First-principles data

Calculations on hexagonal lanthanum oxysulfide with HSE06 yield a calculated smallest valence-to-conduction band separation at the same k-point of 4.42 eV and a calculated E_gap with SO coupling of 4.06 eV. With HSE06, we obtain for zinc tin phosphide [Cm] a calculated smallest valence-to-conduction band separation at the same k-point of 1.20 eV. Measurements on ZnSnP2 (I-42d) find a band gap of 1.45 eV (298 K). Calculations on SnCa3Te4 [Cmmm] with HSE06 yield a calculated smallest valence-to-conduction band separation at the same k-point of 2.33 eV, a density of 4.75 g/cm³ and a ΔE vs. competing phases of 26 meV atom⁻¹. With HSE06, we obtain for RhAlCaO4 [Pnma] a calculated smallest valence-to-conduction band separation at the same k-point of 3.37 eV and a calculated E_gap with SO coupling of 3.38 eV. Calculations on CuYS2 [C2/m] with r²SCAN+rVV10 yield a calculated smallest valence-to-conduction band separation at the same k-point of 1.49 eV. Calculations on LuNaO2 [R-3m] with HSE06 yield a calculated smallest valence-to-conduction band separation at the same k-point of 5.59 eV. With HSE06, we obtain for MgScHfN3 [P3112] a calculated smallest valence-to-conduction band separation at the same k-point of 2.48 eV and a calculated E_gap with SO coupling of 1.62 eV. Calculations on ZnHg2TeSe2 [I-4m2] with HSE06 yield a calculated smallest valence-to-conduction band separation at the same k-point of 0.32 eV and a calculated E_gap with SO coupling of 0.12 eV. With HSE06, we obtain for MoSc2N4 [Pnma] a calculated smallest valence-to-conduction band separation at the same k-point of 2.90 eV and a calculated E_gap with SO coupling of 2.89 eV. Calculations on Nb4KrF22 [P-1] with HSE06 yield a calculated smallest valence-to-conduction band separation at the same k-point of 5.51 eV. With HSE06, we obtain for ThHf2O6 [P21/c] a calculated smallest valence-to-conduction band separation at the same k-point of 5.76 eV, a density of 9.94 g/cm³ and a ΔE vs. competing phases of 101 meV atom⁻¹. Calculations on HfZr3O8 [P-1] with HSE06 yield a calculated smallest valence-to-conduction band separation at the same k-point of 5.34 eV and a calculated E_gap with SO coupling of 5.28 eV.